Q: What does DFT-PBE give for Zr_La in scheelite LaNbO4 (1 of 4 replaced)?
A: The c lattice constant is 11.37 angstrom, the average of the 8 shortest interatomic distances from the doping site is 2.272 angstrom and the volume change per atom is -7.392 %.

Q: What does DFT-PBEsol give for ordered CdHf0.5Zr0.5O3 (No. 146) (remark: doubtful)?
A: The c lattice constant is 14.42 angstrom.

Task: estimate the DFT-PBEsol result for K6CTe (No. 12) (remark: doubtful).
Answer: c lattice constant 14.17 angstrom

Task: estimate the DFT-PBE result for Cu substituting for Zn (site 3 of 4) in MgZn2O3 (P3m1) (25% Cu) (remark: doubtful).
Answer: c lattice constant 15.69 angstrom

Q: What does DFT-PBEsol give for SiGeO4 (P1) (remark: doubtful)?
A: The c lattice constant is 7.227 angstrom.

Task: estimate the DFT-PBEsol result for Sn substituting for Ga (site 2 of 2) in Ga3AlAs4 (P-4m2) (under +1% of biaxial strain in the (001) plane, 16.7% Sn) (remark: doubtful).
Answer: c lattice constant 11.46 angstrom

Q: What does DFT-PBEsol give for Ge_Ga in GaAl2 (No. 164) (1 of 9 replaced) (remark: doubtful)?
A: The c lattice constant is 7.023 angstrom.

Q: What does DFT-PBEsol give for RuPt (P4/mmm) (under -1.6% of biaxial strain in the (001) plane) (remark: doubtful: the k-mesh, or the interpolation on it, may be too coarse)?
A: The c lattice constant is 3.936 angstrom.

Q: What does DFT-PBE give for Ge substituting for As (next to 3 Bi) in Bi3As5 (R3m) (5% Ge) (remark: doubtful: differences from other cells or methods may come from unequal k-meshes, smearings or other settings)?
A: The c lattice constant is 11.44 angstrom, the average of the 3 shortest interatomic distances from the doping site is 2.815 angstrom and the volume change per atom is 0.788 %.

Task: estimate the DFT-PBE result for Ga_Cd (next to 2 Se and 2 Te) in ordered CdS0.4Se0.4Te0.2 (No. 119) (doped with 20% gallium).
Answer: c lattice constant 29.56 angstrom, average of the 4 shortest interatomic distances from the doping site 2.671 angstrom and volume change per atom -1.308 %

Task: estimate the DFT (r2SCAN) result for Ag_Cd (next to 2 S and 2 Se) in ordered CdS0.6Se0.4 (No. 119) (doped with 20% silver) (remark: doubtful: two programs disagree under PBEsol).
Answer: c lattice constant 29.75 angstrom

Q: What does DFT-PBE give for Al substituting for Si in Si2SnGe (P-4m2) (25% Al)?
A: The c lattice constant is 6.108 angstrom, the average of the 4 shortest interatomic distances from the doping site is 2.618 angstrom and the volume change per atom is 1.986 %.